Calculated properties

Calculations on CdTe (F-43m, #216) (under [100] uniaxial compressive stress) with r2SCAN meta-GGA yield a d(Cd–Te) of the most stretched bond at compressive strain εc = 0% of 2.838 Å, a d(Cd–Te) of the most stretched bond at compressive strain εc = 0.8% of 2.836 Å, a d(Cd–Te) of the most stretched bond at compressive strain εc = 2% of 2.834 Å, a d(Cd–Te) of the most stretched bond at compressive strain εc = 4% of 2.832 Å, a d(Cd–Te) of the most stretched bond at compressive strain εc = 6% of 2.831 Å and a d(Cd–Te) of the most stretched bond at compressive strain εc = 8% of 2.830 Å.